* C₈H₆CdCl₂N₄ in Cmcm: r²SCAN+rVV10 exfoliation energy 29.1 meV/Å², exfoliation energy 60 meV/atom, layer ionisation energy 5.63 eV, layer electron affinity 4.59 eV
* PtV₂Se₆ in C2/m: r²SCAN+rVV10 exfoliation energy 23.3 meV/Å², exfoliation energy 84 meV/atom, layer work function 5.58 eV, layer thickness between outermost nuclei 3.29 Å, layer spacing in the crystal 5.73 Å
* Nb2SiTe4 in P2/m: r²SCAN+rVV10 exfoliation energy 20.3 meV/Å², exfoliation energy 71 meV/atom, layer states at Fermi level 0.18 per eV per atom, layer band overlap 0.65 eV, layer work function 4.60 eV
* Bi3PoCl7 in P3m1: r²SCAN+rVV10 exfoliation energy 10.3 meV/Å², exfoliation energy 54 meV/atom, exfoliation energy from a better stacking 11.6 meV/Å², layer step in vacuum level 0.65 eV
* Ta₅Te₂ in I4/mmm: r²SCAN+rVV10 exfoliation energy 33.0 meV/Å², exfoliation energy 56 meV/atom, layer states at Fermi level 0.57 per eV per atom, layer work function 3.84 eV, layer thickness between outermost nuclei 9.21 Å
* TaNb₂Te₆ in Cm: r²SCAN+rVV10 exfoliation energy 27.9 meV/Å², exfoliation energy 111 meV/atom, layer states at Fermi level 0.53 per eV per atom, layer step in vacuum level 0.02 eV, layer thickness between outermost nuclei 3.98 Å
* TlCuSe in P4/nmm: r²SCAN+rVV10 exfoliation energy 27.9 meV/Å², exfoliation energy 75 meV/atom, layer ionisation energy 3.34 eV
* Mn₂PtSe₆ in C2/m: r²SCAN+rVV10 exfoliation energy 19.5 meV/Å², exfoliation energy 73 meV/atom, exfoliation energy from a better stacking 20.1 meV/Å²
* Sb2Se2S in R-3m: r²SCAN+rVV10 exfoliation energy 19.2 meV/Å², exfoliation energy 53 meV/atom, layer ionisation energy 5.58 eV
* InSnS3 in P-31m: r²SCAN+rVV10 exfoliation energy 14.1 meV/Å², exfoliation energy 52 meV/atom, exfoliation energy from a better stacking 20.6 meV/Å²
* SrAg₂IrBr₈ in P2/m: r²SCAN+rVV10 exfoliation energy 15.0 meV/Å², exfoliation energy 71 meV/atom, layer states at Fermi level 0.51 per eV per atom, layer work function 6.45 eV, layer net moment 0.74 μB per formula unit
* Co₂PtNb₄Se₁₂ in C2/m: r²SCAN+rVV10 exfoliation energy 22.3 meV/Å², exfoliation energy 73 meV/atom, layer work function 5.34 eV, layer thickness between outermost nuclei 5.22 Å, layer spacing in the crystal 6.55 Å
* Ba₃Rh in C2/m: r²SCAN+rVV10 exfoliation energy 32.5 meV/Å², exfoliation energy 212 meV/atom, layer states at Fermi level 0.72 per eV per atom, layer work function 2.43 eV, layer thickness between outermost nuclei 3.32 Å
* ZrMo₂O₈ in P3̄1c: r²SCAN+rVV10 exfoliation energy 31.2 meV/Å², exfoliation energy 84 meV/atom, layer ionisation energy 9.28 eV, layer electron affinity 5.35 eV, layer thickness between outermost nuclei 6.90 Å
* Ge₂Te₃ in P3̄1m: r²SCAN+rVV10 exfoliation energy 21.0 meV/Å², exfoliation energy 87 meV/atom, exfoliation energy from a better stacking 22.0 meV/Å², layer states at Fermi level 0.45 per eV per atom, layer work function 5.11 eV
* C₁₂H₁₄N₄O₄Zn in C2/c: r²SCAN+rVV10 exfoliation energy 22.8 meV/Å², exfoliation energy 41 meV/atom, layer ionisation energy 4.92 eV, layer electron affinity 1.31 eV, layer thickness between outermost nuclei 6.53 Å
* YPSe3S in P-1: r²SCAN+rVV10 exfoliation energy 14.8 meV/Å², exfoliation energy 54 meV/atom, layer ionisation energy 6.30 eV, layer electron affinity 4.36 eV
* Ni₂CoBr₆ in C2/m: r²SCAN+U+rVV10 exfoliation energy 14.2 meV/Å², exfoliation energy 56 meV/atom, layer ionisation energy 6.99 eV, layer electron affinity 4.49 eV
* Ce3IBr7 in P3m1: r²SCAN+rVV10 exfoliation energy 8.7 meV/Å², exfoliation energy 54 meV/atom, layer work function 3.90 eV, layer net moment 4 μB per formula unit
* Sn₃S₄ in R3̄m: r²SCAN+rVV10 exfoliation energy 19.7 meV/Å², exfoliation energy 37 meV/atom, layer states at Fermi level 0.35 per eV per atom, layer work function 5.47 eV, layer thickness between outermost nuclei 9.60 Å
* Li₂PuBr₆ in P3̄1m: r²SCAN+rVV10 exfoliation energy 11.6 meV/Å², exfoliation energy 52 meV/atom, layer ionisation energy 7.32 eV
* ordered ZrSe₀.₅S₁.₅ in C2/m: r²SCAN+rVV10 exfoliation energy 15.6 meV/Å², exfoliation energy 62 meV/atom, exfoliation energy from a better stacking 17.7 meV/Å², layer ionisation energy 6.44 eV
* Tl₂AgBr₂Cl in Cmc2₁: r²SCAN+rVV10 exfoliation energy 18.1 meV/Å², exfoliation energy 62 meV/atom, exfoliation energy from a better stacking 20.6 meV/Å²
* BiSb3Te3S3 in Cm: r²SCAN+rVV10 exfoliation energy 16.9 meV/Å², exfoliation energy 50 meV/atom, exfoliation energy from a better stacking 18.4 meV/Å²